Computed values

SnS (space group Cmc21)
functional: DFT-r2SCAN
refractive index na (E ∥ a): 3.406
n (E ∥ b): 3.403
refractive index nc (E ∥ c): 3.565
lab value: SnS (orthorhombic): refractive index 3.6 (single crystal, infrared, extrapolated to zero wavelength, excluding lattice and free-carrier parts, infrared reflection)